Simulation summary

1. Nb₈Co₇Sr₁₆TlO₄₈ in No. 225, no spin: r²SCAN+U formation energy -2.76 eV per atom
2. double perovskite WNiCa₂O₆(113̄) surface: r²SCAN+U surface energy 1.26 J/m²
3. Hf₄SiC₂ in No. 63, dilute Li impurity: r²SCAN heat of solution of Li 1.28 eV, heat of solution of Li at saturation 1.28 eV, change of volume by one atom of Li 1.5 Å³
4. SnCoMn₂(112) surface in No. 44: the study of adsorption in BEEF-vdW (on RPBE's structures) spread of the adsorption energy of H over BEEF-vdW's ensemble 0.06 eV, spread of the adsorption energy of N over BEEF-vdW's ensemble 0.30 eV, spread of the adsorption energy of H less that of N over BEEF-vdW's ensemble 0.27 eV
5. C15b Ni₅Hf: r²SCAN largest atomic moment 0.66 μB, magnetisation 0.24 T, size of the spin polarisation at Fermi level 59 %, lead of parallel spins over the best other order 57 meV per magnetic atom
6. Bi3PtTa12O36 in P1: HSE calculated band gap 2.41 eV
7. VAgCs₂S₄ in No. 70: an optimally tuned hybrid with spin-orbit coupling calculated band gap 3.31 eV
8. AlCo₆Si in No. 123: r²SCAN formation energy -0.24 eV per atom
9. B₆P (boron subphosphide) in No. 166, (202̄5) surface: r²SCAN+rVV10 surface energy 3.54 J/m²
10. YZrN2 in R-3m, neutral N vacancy, N-rich: r²SCAN formation energy 4.28 eV
11. AlVMoO7 in Pnma: r²SCAN magnetic moment 0.00 μB per atom
12. BiPd₉Ti₂ in No. 123, temperature: 1200: PET-MAD difference between the largest and the smallest expansion along the cell's axes, from 300 K to 1200 K, in dynamics under a universal potential 1.7 10⁻⁶/K